We ran HSE06 + SOC on electrons in C2H6N4NaO4P (C2/c, monoclinic) and found that its Seebeck coefficient at 900 K (doping 1e+18 per cm³) is -701 μV/K, its Seebeck coefficient at 900 K (doping 1e+19 per cm³) is -503 μV/K, its Seebeck coefficient at 900 K (doping 1e+20 per cm³) is -305 μV/K and its Seebeck coefficient at 900 K (doping 1e+21 per cm³) is -118 μV/K.
When electrons in In2SiF6 (Fmmm) is calculated with HSE06 + SOC, the Seebeck coefficient at 900 K (doping 1e+18 per cm³) is -671 μV/K, the Seebeck coefficient at 900 K (doping 1e+19 per cm³) is -473 μV/K, the Seebeck coefficient at 900 K (doping 1e+20 per cm³) is -279 μV/K and the Seebeck coefficient at 900 K (doping 1e+21 per cm³) is -119 μV/K.
When electrons in Bi2Te2Se (P21/m) is calculated with r2SCAN + SOC (remark: The undoped crystal's own electrons and holes change the coefficient by 10 μV/K or more up to 10¹⁹ per cm³ at 300 K, up to 10²⁰ at 600 K and up to 10²⁰ at 900 K, and the second set's often at heavier doping and lower temperature too. Those values hang on the gap, and on giving electrons and holes the same relaxation time. r2SCAN usually makes a gap too narrow. HSE06 gives these bands a gap of 0.17 eV), the Seebeck coefficient at 900 K (doping 1e+18 per cm³) is -130 μV/K, the Seebeck coefficient at 900 K (doping 1e+19 per cm³) is -134 μV/K, the Seebeck coefficient at 900 K (doping 1e+20 per cm³) is -160 μV/K and the Seebeck coefficient at 900 K (doping 1e+21 per cm³) is -75 μV/K.
When electrons in Ag2Hf(PO4)2 (P-3) is calculated with HSE06 + SOC, the Seebeck coefficient at 900 K (doping 1e+18 per cm³) is -570 μV/K, the Seebeck coefficient at 900 K (doping 1e+19 per cm³) is -373 μV/K, the Seebeck coefficient at 900 K (doping 1e+20 per cm³) is -186 μV/K and the Seebeck coefficient at 900 K (doping 1e+21 per cm³) is -51 μV/K.
We ran r2SCAN + SOC on holes in YAlSi (Cmcm, orthorhombic) (remark: The undoped crystal's own electrons and holes change the coefficient by 10 μV/K or more up to 10²¹ per cm³ at 300 K, up to 10²¹ at 600 K and up to 10²¹ at 900 K, and the second set's often at heavier doping and lower temperature too. Those values hang on the overlap, and on giving electrons and holes the same relaxation time. r2SCAN can close a real gap) and found that its Seebeck coefficient at 900 K (doping 1e+18 per cm³) is 9 μV/K, its Seebeck coefficient at 900 K (doping 1e+19 per cm³) is 9 μV/K, its Seebeck coefficient at 900 K (doping 1e+20 per cm³) is 9 μV/K and its Seebeck coefficient at 900 K (doping 1e+21 per cm³) is 7 μV/K.
When holes in MgGaRhO4 (Imma) is calculated with r2SCAN + SOC (remark: The undoped crystal's own electrons and holes change the coefficient by 10 μV/K or more up to 10¹⁸ per cm³ at 900 K, and the second set's often at heavier doping and lower temperature too. Those values hang on the gap, and on giving electrons and holes the same relaxation time. r2SCAN usually makes a gap too narrow. HSE06 gives these bands a gap of 2.60 eV), the Seebeck coefficient at 900 K (doping 1e+18 per cm³) is 573 μV/K, the Seebeck coefficient at 900 K (doping 1e+19 per cm³) is 528 μV/K, the Seebeck coefficient at 900 K (doping 1e+20 per cm³) is 334 μV/K and the Seebeck coefficient at 900 K (doping 1e+21 per cm³) is 154 μV/K.
We ran HSE06 + SOC on electrons in Sb(SeO3)F (P21/m) and found that its Seebeck coefficient at 900 K (doping 1e+18 per cm³) is -779 μV/K, its Seebeck coefficient at 900 K (doping 1e+19 per cm³) is -581 μV/K, its Seebeck coefficient at 900 K (doping 1e+20 per cm³) is -383 μV/K and its Seebeck coefficient at 900 K (doping 1e+21 per cm³) is -187 μV/K.
We ran HSE06 + SOC on holes in K2SO3 (P-3m1, trigonal) (remark: The holes are so heavy that they may hop rather than move in bands, which the calculation assumes) and found that its Seebeck coefficient at 900 K (doping 1e+18 per cm³) is 849 μV/K, its Seebeck coefficient at 900 K (doping 1e+19 per cm³) is 651 μV/K, its Seebeck coefficient at 900 K (doping 1e+20 per cm³) is 452 μV/K and its Seebeck coefficient at 900 K (doping 1e+21 per cm³) is 254 μV/K.
We ran r2SCAN + SOC on holes in NaCl-type SnTe (remark: The undoped crystal's own electrons and holes change the coefficient by 10 μV/K or more up to 10¹⁸ per cm³ at 300 K, up to 10¹⁹ at 600 K and up to 10²⁰ at 900 K, and the second set's often at heavier doping and lower temperature too. Those values hang on the gap, and on giving electrons and holes the same relaxation time. r2SCAN usually makes a gap too narrow. HSE06 gives these bands a gap of 0.06 eV) and found that its Seebeck coefficient at 900 K (doping 1e+18 per cm³) is 63 μV/K, its Seebeck coefficient at 900 K (doping 1e+19 per cm³) is 103 μV/K, its Seebeck coefficient at 900 K (doping 1e+20 per cm³) is 197 μV/K and its Seebeck coefficient at 900 K (doping 1e+21 per cm³) is 91 μV/K.
When electrons in VP2 (C2/m, monoclinic) is calculated with HSE06 + SOC, the Seebeck coefficient at 900 K (doping 1e+18 per cm³) is -16 μV/K, the Seebeck coefficient at 900 K (doping 1e+19 per cm³) is -18 μV/K, the Seebeck coefficient at 900 K (doping 1e+20 per cm³) is -28 μV/K and the Seebeck coefficient at 900 K (doping 1e+21 per cm³) is -62 μV/K.
We ran HSE06 + SOC on electrons in CaTi(PO4)2 (C2/m, monoclinic) and found that its Seebeck coefficient at 900 K (doping 1e+18 per cm³) is -801 μV/K, its Seebeck coefficient at 900 K (doping 1e+19 per cm³) is -602 μV/K, its Seebeck coefficient at 900 K (doping 1e+20 per cm³) is -404 μV/K and its Seebeck coefficient at 900 K (doping 1e+21 per cm³) is -202 μV/K.
We ran HSE06 + SOC on holes in Na2HPO4 (P2_1/c, monoclinic) (remark: The holes are so heavy that they may hop rather than move in bands, which the calculation assumes) and found that its Seebeck coefficient at 900 K (doping 1e+18 per cm³) is 864 μV/K, its Seebeck coefficient at 900 K (doping 1e+19 per cm³) is 666 μV/K, its Seebeck coefficient at 900 K (doping 1e+20 per cm³) is 468 μV/K and its Seebeck coefficient at 900 K (doping 1e+21 per cm³) is 268 μV/K.